PBEsol ΔSCF on r2SCAN+rVV10 geometries predicts that a Ga atom (in C2H6Ga; bonded to 2 C, and to 2 O of the surface) of the adsorbed product of the step O-H* + GaMe3 → O-GaMe2* + CH4 on hydroxyl-covered m-ZrO2(-111) with terminal OH at 2.3/nm², bridging OH at 2.3/nm² and H2O at 2.3/nm² (at a coverage of 0.75/nm²) (remark: not checked against measurements; the product may have lower forms) has a Ga 2p3/2 BE shift vs. Ga with 3 C neighbors in gaseous Me3Ga of -1.51 eV.
r2SCAN ΔSCF on r2SCAN+rVV10 geometries predicts that a surface Ga atom (bonded to 3 O, and to N of the adsorbate; 1.4 Å below the adsorbate-free surface's top heavy atom) beside the adsorbed product of the step O-H* + O-Hf(NEtMe)3* → (O)2Hf(NEtMe)2* + HNEtMe (earlier: Hf(NEtMe)4 binds at O-H and loses NEtMe as HNEtMe) on a-InGaZnO4 functionalized with OH at 6.9 groups/nm² (at a coverage of 0.86/nm²) (remark: its lab check passed, but had no case like this; one small patch, and a learned potential made the glass; the surface is metastable, as it has a lower form; the product may have lower forms) has a Ga 2p3/2 chemical shift referenced to the substrate's own Ga 2p3/2 line of 0.97 eV, a Ga 2p3/2 CLS in the initial-state approximation, relative to the substrate peak of 1.06 eV and a core-hole screening contribution to the Ga 2p3/2 BE shift relative to the substrate signal of -0.09 eV.
r2SCAN ΔSCF on r2SCAN+rVV10 geometries gives a surface Ga atom (bonded to 4 O, and to Cl of the adsorbate; 0.3 Å below the adsorbate-free surface's top heavy atom) beside reacted HfCl4 (split into Cl3Hf (on Ga and O) and Cl (on Ga)) on β-Ga2O3 (010) surface without adsorbates (at a coverage of 0.73/nm²) (remark: its lab check passed, but had no case like this; the surface is metastable, as it has a lower form; other products may be lower) a Ga 2p3/2 chemical shift referenced to the substrate's own Ga 2p3/2 line of 0.14 eV, a Ga 2p3/2 CLS in the initial-state approximation, relative to the substrate peak of 0.18 eV and a core-hole screening contribution to the Ga 2p3/2 BE shift relative to the substrate signal of -0.04 eV.
PBEsol ΔSCF on r2SCAN+rVV10 geometries gives a surface Ga atom (bonded to 3 As, and to O of the adsorbate; 0.6 Å below the adsorbate-free surface's top heavy atom) beside intact adsorbed RuO4 on clean In0.5Ga0.5As(110) surface (at a coverage of 0.69/nm²) (remark: its lab check passed, but had no case like this; the alloy is an ordered stand-in; a bond of the surface opens) a Ga 2p3/2 chemical shift referenced to the substrate's own Ga 2p3/2 line of -0.12 eV.
PBEsol ΔSCF on r2SCAN+rVV10 geometries predicts that a surface Ga atom (bonded to 2 As, and to F of the adsorbate; 0.3 Å below the adsorbate-free surface's top heavy atom) beside reacted NF3 (split into FN (on As and Ga) and 2 × F (on Ga)) on clean GaAs(110) surface (at a coverage of 0.74/nm²) (remark: its lab check passed, but had no case like this; other products may be lower) has a Ga 2p3/2 chemical shift referenced to the substrate's own Ga 2p3/2 line of 0.32 eV.
r2SCAN ΔSCF on r2SCAN+rVV10 geometries gives a Ga atom (in C2H6Ga; bonded to 2 C, and to Br of the surface) of reacted GaMe3 (split into C2H6BrGa (with Br from the slab, with no bond to the surface) and CH3 (on Si)) on bromine-passivated Si(100)-2×1 surface with a single Br on every dimer atom (at a coverage of 0.85/nm²) (remark: not checked against measurements; other products may be lower) a Ga 2p3/2 BE shift vs. Ga with 3 C neighbors in gaseous Me3Ga of -0.15 eV, an initial-state term of the Ga 2p3/2 BE shift, ref. Ga bonded to 3 C in gaseous GaMe3 of 1.16 eV and a final-state part of the Ga 2p3/2 CLS vs. Ga bonded to 3 C in gas-phase trimethylgallium of -1.31 eV.
PBEsol ΔSCF on r2SCAN+rVV10 geometries predicts that a surface Ga atom (bonded to 3 N, and to C of the adsorbate; 0.1 Å above the adsorbate-free surface's top heavy atom; one of 2 alike) beside intact adsorbed hexafluorobutadiene on clean GaN(10-10) surface (at a coverage of 1.01/nm²) (remark: its lab check passed, but had no case like this) has a Ga 2p3/2 chemical shift referenced to the substrate's own Ga 2p3/2 line of 0.25 eV.